{"compound": "NiRu3", "space_group": "#44", "method": "RPA@r2SCAN", "formation energy [eV per atom]": 0.1}
{"compound": "Ca2SnI6", "space_group": "R-3m", "method": "r2SCAN+rVV10", "formation energy [eV per atom]": -1.7}
{"compound": "Ta6GeSb", "space_group": "#200", "method": "MACE-MPA-0 (machine-learned potential)", "formation energy [eV per atom]": -0.1}
{"compound": "SnAuCuAg", "space_group": "#47", "method": "PET-OMat-S (machine-learned potential)", "formation energy [eV per atom]": 0.0}
{"compound": "VMo2HfO8", "space_group": "#21", "method": "SCAN", "remark": "not the ground state; doubtful: it includes the strain energy of another functional's geometry", "formation energy [eV per atom]": -2.6}
{"compound": "Ca2AlBiO6", "space_group": "I4/m", "method": "MS2", "remark": "doubtful: it includes the strain energy of another functional's geometry", "formation energy [eV per atom]": -2.4}
{"compound": "ordered Pt2Ge0.5Si0.5", "space_group": "#123", "method": "LDA", "remark": "doubtful: it includes the strain energy of another functional's geometry", "formation energy [eV per atom]": -0.6}
{"compound": "Ge3AsO4F3", "space_group": "#146", "method": "r2SCAN+rVV10", "formation energy [eV per atom]": -1.7}
{"compound": "Hf4Fe4Co2Rh2AlIn3", "space_group": "Fmm2", "method": "HSE06", "formation energy [eV per atom]": -0.2}
{"compound": "Au4Cd3Sr", "space_group": "#156", "method": "LAK", "remark": "doubtful: it includes the strain energy of another functional's geometry", "formation energy [eV per atom]": -0.3}
{"compound": "Pb6Si3C", "space_group": "#119", "method": "PET-OMat-S (machine-learned potential)", "formation energy [eV per atom]": 0.5}
{"compound": "Sc4PdAg2Ga", "space_group": "R-3m", "method": "PBEsol", "formation energy [eV per atom]": -0.5}